First-principles data

- one adsorbed N atom on an Ir(111) substrate: r²SCAN+rVV10 distance to the nearest Ir atom (at its lowest site) 1.94 Å, height above the clean surface's outermost atom (at its lowest site) 1.13 Å, Bader charge (at its lowest site) -0.79 e, magnitude of its Hirshfeld spin moment (at its lowest site) 0.00 μB, energy in the hcp hollow less that in the fcc hollow -0.093 eV